Q: What does r2SCAN give for the point defect V_Zr^× (14-fold site) in NScZr4 (space group P-1, No. 2) (36-atom cell, from the pure elements)?
A: The defect formation energy is 3.6 eV.

Q: What does PBEsol give for the point defect Cu_Al^× in Al2Cu3Y (space group P6/mmm, No. 191) (36-atom cell, from the pure elements)?
A: The defect formation energy is 0.6 eV.

Q: What does HSE06 give for the point defect V_W^× (next to 7 Ta and 1 W) in Ta13W3 (space group Amm2, No. 38) (32-atom cell, W-rich) (remark: doubtful: it includes the strain energy of another functional's geometry)?
A: The defect formation energy is 3.4 eV.

Task: estimate the PBEsol result for the point defect V_Se^× in FeO6Rb2Se2 (space group R-3m, No. 166) (44-atom cell, from the pure elements).
Answer: defect formation energy 0.8 eV

Q: What does HSE06 give for the point defect Cd_S^× (site 1 of 4) in Cd4S4SeSn (space group R3m, No. 160) (30-atom cell, from the pure elements) (remark: doubtful: it includes the strain energy of another functional's geometry)?
A: The defect formation energy is 3.6 eV.

Task: estimate the LAK result for the point defect V_Mo^× in Al12Mo2NbTi (space group I4/mmm, No. 139) (32-atom cell, from the pure elements) (remark: doubtful: it includes the strain energy of another functional's geometry).
Answer: defect formation energy 1.9 eV

Q: What does PET-OMat-S (machine-learned potential) give for the point defect Te_i^× in Pd2SbTe3 (space group P-3, No. 147) (36-atom cell, from the pure elements)?
A: The defect formation energy is 1.1 eV.

Task: estimate the PBEsol result for the point defect V_Se^× (site 1 of 3) in Ge4Se3SnTe2 (space group Cm, No. 8) (30-atom cell, from the pure elements).
Answer: defect formation energy 2.2 eV

Q: What does WC give for the point defect Ga_i^× in ordered BaIn2.5Ga1.5 (space group P-4m2, No. 115) (30-atom cell, from the pure elements) (remark: doubtful: it includes the strain energy of another functional's geometry)?
A: The defect formation energy is 1.4 eV.

Q: What does MS0 give for the point defect V_P^× (site 2 of 5) in Al3Ga3P5Sb (space group Cm, No. 8) (36-atom cell, from the pure elements) (remark: doubtful: it includes the strain energy of another functional's geometry)?
A: The defect formation energy is 4.5 eV.

Task: estimate the N12 result for the point defect H_i^× in BPd6 (space group C2/c, No. 15) (42-atom cell, B-rich) (remark: doubtful: it includes the strain energy of another functional's geometry).
Answer: defect formation energy -0.1 eV

Task: estimate the HSE06+D3(BJ) result for the point defect V_Se^× (site 2 of 3) in SSb6Se3Te5 (space group P1, No. 1) (30-atom cell, from the pure elements) (remark: doubtful: it includes the strain energy of another functional's geometry).
Answer: defect formation energy 1.6 eV

Q: What does r2SCAN give for the point defect Zr_Hf^× in HfZn3Zr2 (space group P4/mmm, No. 123) (24-atom cell, from the pure elements)?
A: The defect formation energy is -0.2 eV.

Q: What does rev-vdW-DF2 give for the point defect Li_i^× in AsGa6N3P2 (space group Pm, No. 6) (24-atom cell, from the pure elements) (remark: doubtful: it includes the strain energy of another functional's geometry)?
A: The defect formation energy is 0.5 eV.

Task: estimate the PBEsol result for the point defect V_Fe^× in Fe4Ni5Pt4 (space group P-1, No. 2) (26-atom cell, from the pure elements) (remark: doubtful: it relaxed to a cell whose proportions differ from the given one's by over 8%).
Answer: defect formation energy 1.7 eV

Task: estimate the SevenNet-l3i5 (machine-learned potential) result for the point defect Mg_Ti^× in Mg2O7SrTi2 (space group Imm2, No. 44) (24-atom cell, from the pure elements).
Answer: defect formation energy 5.8 eV

Q: What does r2SCAN give for the point defect V_Ca^× in CaIr3Ti2 (space group P4/mmm, No. 123) (54-atom cell, from the pure elements) (remark: doubtful)?
A: The defect formation energy is 2.1 eV.

Q: What does LDA give for the point defect V_Zr^× in NbW4Zr (space group F-43m, No. 216) (24-atom cell, from the pure elements) (remark: doubtful: it includes the strain energy of another functional's geometry)?
A: The defect formation energy is 6.1 eV.

Q: What does MACE-MPA-0 (machine-learned potential) give for a neutral Ti-on-W antisite in Nb2WTiC4 (space group R3m) (32-atom cell, from the pure elements)?
A: The defect formation energy is -2.5 eV.

Task: estimate the r2SCAN+rVV10 result for the point defect Cu_Te^× in Cu3Se2Te2V (space group Cmm2, No. 35) (32-atom cell, from the pure elements) (remark: doubtful: it includes the strain energy of another functional's geometry).
Answer: defect formation energy 3.6 eV

Task: estimate the HSE06 result for the point defect V_Sc^× (next to 3 P and 3 S) in P3S4Sc8 (space group C2/m, No. 12) (30-atom cell, from the pure elements) (remark: doubtful: it includes the strain energy of another functional's geometry).
Answer: defect formation energy 3.0 eV

Q: What does PBEsol give for the point defect Mg_Ca^× in Ag3Ca4Mg (space group P4/mmm, No. 123) (32-atom cell, from the pure elements)?
A: The defect formation energy is 0.2 eV.

Task: estimate the HSE06 result for a neutral C vacancy in Sc2C (space group R-3m) (36-atom cell, Sc-rich) (remark: doubtful: it includes the strain energy of another functional's geometry).
Answer: defect formation energy 0.0 eV

Q: What does HSE06 give for the point defect H_i^× in CuMg14Nb (space group P-6m2, No. 187) (48-atom cell, from the pure elements) (remark: doubtful: it includes the strain energy of another functional's geometry)?
A: The defect formation energy is -0.3 eV.

Q: What does PET-OMat-S (machine-learned potential) give for a neutral Ag vacancy (site 1 of 2) in Ag4Al3 (space group R3) (28-atom cell, Ag-rich)?
A: The defect formation energy is 0.6 eV.

Task: estimate the LDA result for the point defect V_N^× (next to 1 Al and 3 Ga) in Al3AsGaN3 (space group P3m1, No. 156) (32-atom cell, from the pure elements) (remark: doubtful: it includes the strain energy of another functional's geometry).
Answer: defect formation energy 3.7 eV

Task: estimate the r2SCAN result for the point defect In_Sb^× (next to 4 In) in GaInPSb (space group Pmm2, No. 25) (32-atom cell, from the pure elements).
Answer: defect formation energy 1.0 eV

Task: estimate the r2SCAN result for the point defect V_Te^× in TeTi2 (space group I4/mmm, No. 139) (27-atom cell, Ti-rich).
Answer: defect formation energy 2.3 eV

Task: estimate the SevenNet-l3i5 (machine-learned potential) result for the point defect V_Zn^× in Hg3Se2Te2Zn (space group Pm, No. 6) (32-atom cell, from the pure elements).
Answer: defect formation energy 1.1 eV

Task: estimate the HSE06 result for the point defect V_O^× in CaGd2O4 (space group Fd-3m, No. 227) (28-atom cell, from the pure elements) (remark: doubtful: it includes the strain energy of another functional's geometry).
Answer: defect formation energy 6.6 eV

Q: What does r2SCAN+SOC give for the point defect V_La^× in LaRhSn3 (space group I4mm, No. 107) (25-atom cell, from the pure elements) (remark: doubtful: it includes the strain energy of another functional's geometry)?
A: The defect formation energy is 3.5 eV.

Task: estimate the PBEsol result for the point defect Ni_Mn^× in MnNi2Zn (space group P4/mmm, No. 123) (32-atom cell, from the pure elements) (remark: doubtful: it relaxed to a cell whose proportions differ from the given one's by over 8%).
Answer: defect formation energy 0.0 eV